Calculated properties

Task: estimate the r2SCAN result for LaLuAl2O6 in R32 (uniaxial strain ε = +2% along [0001]).
Answer: calculated bandgap 5.46 eV

In the lab, SiC (P63mc) shows a band gap of 3.26 eV (4H, 300 K).
Task: estimate the PBE+D3 result for 4H-SiC in P63mc (initial symmetry P63mc).
Answer: calculated bandgap 2.23 eV

Q: What does PBE give for Zr3AlN in Cmcm (ε_biax = -1.5% in the (001) plane, all other strains zero)?
A: The calculated bandgap is 0.00 eV.

In the lab, Mg0.5Zn0.5O (alloy) shows a band gap of 4.5 eV (film).
Task: estimate the PBE result for MgZnO2 in R-3m (biaxial ε∥ = -4.5%, (0001) plane).
Answer: calculated bandgap 2.90 eV